## two-atom system of uncharged Kr and I in free space, ΔE = E_pair − ΣE_atom, lowest electronic state identified
scalar-relativistic Hartree-Fock results
remark: not checked against measurements
E_int at R = 2.2 Å: 5.116 eV
E_int at R = 2.4 Å: 2.829 eV
E_int at R = 2.6 Å: 1.574 eV
E_int at R = 2.8 Å: 0.879 eV
E_int at R = 3 Å: 0.490 eV
E_int at R = 3.25 Å: 0.234 eV

## unsupported 8-cation-layer (110) slab cleaved from ferroelectric o-HfO2 (Pca21), polar axis: c, surface substitution: one O by 2 F, substitutions per face: 2, cell area: 36 Å²
r2SCAN+rVV10 results
remark: the same calculation in HSE06 missed its lab check; the k-mesh can miss a band edge
mean bulk-based ionization potential (IP) of the top and bottom surfaces: 9.73 eV

## tetragonal (P42/nmc) ZrO2 with Gd on 3.12% of the cation sites and Ta on 3.12% of the cation sites, stress-free, one quasi-random Zr30GdTaO64 cell
DFT-LDA results
remark: the same calculation in r2SCAN+rVV10 missed its lab check; functionals disagree widely
mean static dielectric constant at fixed strain: 42.3
smallest principal component of the clamped static dielectric tensor: 21.4
intermediate principal value of the clamped static dielectric tensor: 49.6
largest principal static dielectric constant at fixed strain: 55.8

## Ge-Si oxidation reaction of GeHF2-SiH3 (a molecular model of SiGe) with aqueous peroxyacetic acid, reactants plus 3 explicit H2O, etchant conc. 1 M, multistep oxidative route
ωB97M-V/C-PCM//B3LYP-D4 results
remark: this method missed its lab check
complexation free energy at 25 °C (reactant complex minus separated reactants): 19.6 kJ mol⁻¹
ΔG (separated reactants → intermediate, bond uncleaved, T = 25 °C): 77.5 kJ mol⁻¹
Gibbs energy of the second transition state relative to the separated reactants (2 Ge-O bonds form, Ge-Si breaks, O-O breaks and 2 H transfers, 25 °C): 86.9 kJ/mol
free energy of the product complex with respect to the isolated reactants at 25 °C: -434.8 kJ mol⁻¹

## a-InGaZnO4 obtained at a quenching rate of 270 K ps⁻¹, O atom (bonded to 1 In and 2 Ga at 1.80 to 2.16 Å), pristine, quenched model 5
r²SCAN results
remark: such values missed their lab check; a learned potential made the glass
¹⁷O C_Q: 4.62 MHz
η (EFG): 0.81

## hexagonal AlN (aluminum nitride) (P6_3mc), wurtzite phase, tensile loading in the [0001] direction under 4 GPa constant confining pressure, remaining stresses relaxed, stress and strain measured from the hydrostatically compressed state
r²SCAN results
min. Al-N distance at max. stress (neighbors defined at zero strain): 1.88 Å
d_max(Al–N) at peak stress over pairs that are neighbors at zero strain: 2.22 Å

## formation of adsorbed carbon and boron atoms from BC adsorbed on Ir(111)
rev-vdW-DF2 results
r(B···C) of the scissile bond in the transition structure: 2.16 Å
ν_imag of the transition state (magnitude, slab frozen): 334 cm^-1
total net Bader charge of the adsorbed species in the TS geometry: 0.03 e
zero-point energy contribution to the forward activation barrier: -0.03 eV

## monoclinic zirconium dioxide, Ga on the Zr site, charge-state-specific ground-state geometry
DD-r2SCAN results
remark: not checked against measurements
relaxation volume in charge state -1 with the Fermi level at the valence band maximum: -1.2 Å3
relaxation volume at charge -1, Fermi level at the bottom of the conduction band: -1.5 Å3
linear strain dependence of the formation energy under in-plane biaxial tension on (001), defect charge -1, Fermi level pinned at the valence band edge: 103 meV/%
linear coefficient of E_f(ε) for uniaxial stress in the [100] direction, ε > 0 in tension, charge state -1, εF at the VBM: -26 meV/%

## amorphous InGaZnO_x (In/Ga/Zn molar ratio 1/3/6), Zn atom (bonded to 4 O; 3.08 Å from the defect) at an O vacancy (charge 0; the missing O was bonded to 1 Ga and 3 Zn; nearest metals Zn at 2.1 Å, Zn at 2.1 Å, Zn at 2.5 Å, Ga at 2.6 Å and Ga at 3.1 Å)
r²SCAN results
remark: not checked against measurements; a learned potential made the glass; with the core hole its sign may differ
initial-state zinc 1s core-electron binding energy minus its mean value in the film without defects: 0.12 eV
Zn 1s BE shift (initial state only, same atom, defective minus pristine): 0.03 eV

## gas-phase dissociation Sn(OMe)3⁻ → Sn(OMe)2⁻ + OCH3
ωB97M-V//ωB97X-D3(BJ) results
remark: not checked against measurements
ΔE of dissociation at 0 K: 3.59 eV

## tetragonal SrAu2Ge2 (I4/mmm), structure optimized with r2SCAN
LAK results
Sharvin conductance per unit area through the (001) plane: 0.615 ×10¹⁵ S/m²
Sharvin conductance per unit area through the (100) plane: 0.481 ×10¹⁵ S/m²
Sharvin conductance per unit area through the (110) plane: 0.463 ×10¹⁵ S/m²
Sharvin conductance per unit area through the (101) plane: 0.501 ×10¹⁵ S/m²
Sharvin conductance per unit area through the (111) plane: 0.480 ×10¹⁵ S/m²

## Rh (Fm-3m), free-standing 1.33 nm thick (100) film, 7 atomic layers, 300 K, current along [011]
RPBE on rescaled r2SCAN geometries results
remark: not checked against measurements
G_ball/W (ΔEF = -0.2 eV): 32.2 G₀/nm
G_ball/W (ΔEF = -0.1 eV): 30.8 G₀/nm
G_ball/W (ΔEF = +0.1 eV): 30.3 G₀/nm
G_ball/W (ΔEF = +0.2 eV): 30.9 G₀/nm

## gas-phase reaction [TiH4]2 → 2 TiH4
a collision-limit estimate on CCSD(T)//PBE0-D3(BJ) results
remark: not checked against measurements
upper-limit estimate of log10(k∞ / s⁻¹) at T = 200 °C: -6.6
upper-limit estimate of log10(k∞ / s⁻¹) at T = 300 °C: -2.6
upper-limit estimate of log10(k∞ / s⁻¹) at T = 400 °C: 0.2

## Si interstitial in a-W2C, inserted into the largest voids, then relaxed, average over sites
RPBE on r2SCAN geometries results
remark: the same calculation in r2SCAN missed its lab check; a learned potential made the glass; the glass settled further at some sites; other atoms move most in some hops; single hops understate the barrier to diffusion
lowest barrier for a single hop: 1.70 eV
solution energy at the transition state of the lowest-barrier hop (bulk Si reference): 2.06 eV

## Mg interstitial in hydrogenated amorphous silicon carbonitride (a-SiCN:H, 39 at.% H), averaged over the lowest-energy site in each cell
HSE06 on r2SCAN geometries results
remark: not checked against measurements; the glass is a bond-switching model
(0/2+) transition level above the valence band: 1.77 eV

## Al substituting for Sc at the Σ11 (113)[1-10] symmetric tilt grain boundary in L12 Al3Sc, 1.81 solute atoms per nm²
r2SCAN + Landauer transport results
remark: this method missed its lab check on pure metals' clean boundaries; may not be converged
ΔγGB (specific resistance change from the clean GB): -0.27 fΩ m²
specific resistance: 1.47 fΩ m²
mean reflection coefficient for electrons: 45.7 %
areal Landauer conductance: 0.3116 ×10¹⁵ S/m²

## gas-phase dissociative electron attachment e⁻ + GaMe(OH)2 → GaMe(OH) + OH⁻
PBE0-D3(BJ)//ωB97X-D3(BJ) results
remark: not checked against measurements
thermodynamic threshold energy at 0 K: 2.74 eV

## gas-phase reaction SiH3(NiPr2) + HF → SiH2F(NiPr2) + H2
transition-state theory on CCSD(T)//PBE0-D3(BJ) results
remark: not checked against measurements; the barrier from the reactants' complex may be much higher
base-10 logarithm of the per-molecule reaction rate in s⁻¹ at 200 °C and p(co-reactant) = 100 Pa: -10.2
base-10 logarithm of the per-molecule reaction rate in s⁻¹ at 300 °C and p(co-reactant) = 100 Pa: -8.1
base-10 logarithm of the per-molecule reaction rate in s⁻¹ at 400 °C and p(co-reactant) = 100 Pa: -6.5

## atomic O adsorbed on Ru(0001) precovered with 1.3 chd per nm², 1.59 nm² cell, chd: 1,3-cyclohexadiene
r2SCAN+rVV10//rev-vdW-DF2 results
remark: the same calculation in rev-vdW-DF2 missed its lab check on clean surfaces; the search may have missed a lower arrangement of the layer; the clean surface's cell may differ in width
change in adsorbate binding energy from the clean surface (positive = weakened, negative = strengthened): 0.02 eV

## gas-phase ion-pair formation e⁻ + SnH3(SMe) → SnH3⁺ + SMe⁻ + e⁻
ωB97M-V//ωB97X-D3(BJ) results
remark: not checked against measurements
thermodynamic threshold energy at 0 K: 8.65 eV

## (110)Si/SiO2 structure, Si atom (bonded to 4 Si at 2.36 to 2.52 Å; 3.5 Å from the defect's centre; 8.5 Å into the Si from the interface) at a Si vacancy (charge 0; 6.7 Å into the Si from the interface) in a stack
r2SCAN ΔSCF on HSE06 geometries results
remark: atoms' shifts narrowly missed their lab check; one small model of the interface; the frozen core made Si's shifts 12% too large in test molecules
Si 2p core-level binding-energy shift ΔEB from the average peak position inside the pristine silicon: 0.14 eV

## alpha-quartz SiO2 (P3221), Ag on Si's site, in its lowest form at each charge
HSE results
remark: depends on the cell's size; not checked against measurements
lowest principal value of the force dipole tensor at defect charge q = -1, Fermi level at the top of the valence band (positive when it dilates the crystal): -0.6 eV
second-largest principal value of the elastic dipole tensor Pij at q = -1 with the Fermi level at the valence band edge (positive sign for expansion): 1.5 eV
most positive principal value of the elastic dipole tensor for charge state -1, Fermi level pinned at the VBM (positive for an expansive defect): 17.1 eV

## clean α-Al2O3(0001) surface, Cl atom (bonded to Ta; Cl-Ta 2.36 Å) of intact adsorbed TaCl5, at a coverage of 0.73/nm²
r2SCAN on r2SCAN+rVV10 geometries results
atoms-in-molecules (AIM) charge on Cl in the ground state: -0.50 e
net Bader charge of the core-ionized chlorine atom, core-hole charge included: 0.07 e
adsorbate Bader electron gain in the core-hole state (overstates charge transfer): 0.22

## a free-standing (001) film of 12 cation layers cut from tetragonal (P42/nmc) Hf0.5Zr0.5O2, indexed on a 3.6 × 3.6 × 5.2 Å cell, Hf and Zr in alternate planes, bare
r2SCAN+rVV10 results
remark: not checked against measurements
effective co-ordination number of cation layer 1, counting inwards from each face and averaging the two: 4.7
effective co-ordination number of cation layer 2, counting inwards from each face and averaging the two: 5.9
effective co-ordination number of cation layer 3, counting inwards from each face and averaging the two: 6.4
effective co-ordination number of cation layer 4, counting inwards from each face and averaging the two: 6.6
effective co-ordination number of cation layer 5, counting inwards from each face and averaging the two: 6.7
effective co-ordination number of cation layer 6, counting inwards from each face and averaging the two: 6.7

## a Si dangling bond (backed by three N) near the interface of Si3N4 on the polar faces of GaN, 5.1 Å into the amorphous Si3N4 from interface 2, the N face, (000-1), of GaN against Si3N4, total charge 0, reaction: Si-H + HF → Si-F + H2
HISS results
remark: one path at one site in one model; not checked against measurements
ΔE‡ (forward): 1.88 eV
reverse reaction barrier: 0.85 eV
energy of the final state relative to the initial state: 1.03 eV

## Pr-substituted polar orthorhombic HfO2 with Pr on 6.25% of cation sites and 1.56% of the O sites vacant to compensate it, zero stress, single Hf30Pr2O63 SQS, single domain, axis 1 ∥ long axis, axis 3 ∥ P (fluorite reference)
r2SCAN+rVV10 results
remark: not checked against measurements
elastic modulus C11: 373 GPa
elastic modulus C22: 382 GPa
elastic modulus C33: 379 GPa
elastic modulus C23: 127 GPa
elastic modulus C13: 114 GPa
elastic modulus C12: 145 GPa

## amorphous In-Zn-O with In:Zn = 1:5, O atom (bonded to 3 In and 1 Zn; 3.17 Å from the defect) at an O vacancy (charge 0; the missing O was bonded to 3 In and 2 Zn; nearest metals In at 1.5 Å, Zn at 2.2 Å, Zn at 2.3 Å, In at 2.6 Å and In at 2.6 Å)
r²SCAN results
remark: such values missed their lab check; a learned potential made the glass
¹⁷O C_Q: 2.55 MHz
η (EFG): 0.58

## Al(CH3)3(ads) on (Al,Ni)-terminated NiAl(110) with CO(ads) already present at 4.3 nm⁻², periodic surface cell of 0.94 square nanometres
rev-vdW-DF2 results
remark: this method missed its lab check on clean surfaces
adsorption energy, with more negative values meaning stronger binding: -0.93 eV
change in adsorbate binding energy from the clean surface (positive = weakened, negative = strengthened): -0.02 eV

## β-Ga2O3 (C2/m), C on O's site next to Hf on Ga's site, charge -1, at a 6-fold site of Ga and a 4-fold site of O, C1 symmetry, local vibrational mode: the only one, mainly a stretch of Ga-C
RPBE at r2SCAN's lattice results
remark: its lab check passed, but had no case like this
harmonic vibrational frequency: 935 cm^-1

## gaseous SnH2(AsH3), name: (arsine)dihydridotin
binary-encounter-Bethe (BEB) theory on Hartree-Fock orbitals with an ωB97M-V threshold results
remark: not checked against measurements
total ionisation cross section σ_ion for 10 eV electrons: 0.817 Å²
total ionisation cross section σ_ion for 12 eV electrons: 1.87 Å²
total ionisation cross section σ_ion for 15 eV electrons: 3.64 Å²
total ionisation cross section σ_ion for 20 eV electrons: 6.41 Å²
total ionisation cross section σ_ion for 30 eV electrons: 9.45 Å²
total ionisation cross section σ_ion for 50 eV electrons: 10.9 Å²

## SiH3SiH2 adsorbate on the Si termination of TiSi2(111) (C54 structure) with an existing titanium adlayer of 17.6 atoms nm⁻², periodic surface cell of 1.36 square nanometres
r2SCAN+rVV10//rev-vdW-DF2 results
remark: the same calculation in rev-vdW-DF2 missed its lab check on clean surfaces; may include the slab's own magnetism; an adsorbate has partly split
ΔE_form (ref. SiH4(g) and H2(g)): -3.04 eV
change in adsorbate binding energy from the clean surface (positive = weakened, negative = strengthened): -2.52 eV

## amorphous WO3 with 4.1 OH/nm² (model of the native oxide on W), reaction HfCp(NMe2)3 → Hf(C5H5)(NMe2)2* + NMe2* (HfCp(NMe2)3 = (cyclopentadienyl)tris(dimethylamido)hafnium), 1.46 nm² periodic slab model
optB88-vdW//r2SCAN+rVV10 results
remark: r2SCAN+rVV10 missed its lab check on barriers; one patch of a glass that a learned potential made
activation energy from the adsorbed state: 0.17 eV
TS energy relative to separated reactants: -1.67 eV